DFT results

When Rb2GeS3 in C2/m is calculated with r2SCAN, the net magnetic moment μ is 0.00 μB per atom.

When calcium magnesium silicide (CaMgSi) in Pnma is calculated with r2SCAN, the net magnetic moment μ is 0.00 μB per atom.

We ran r2SCAN+rVV10 on K7NaPb4Cl16 in Cm and found that its net magnetic moment μ is 0.00 μB per atom.

When Y12Al3O5 in Ia-3d is calculated with r2SCAN (remark: the magnetic order is undecided), the net magnetic moment μ is 0.12 μB per atom.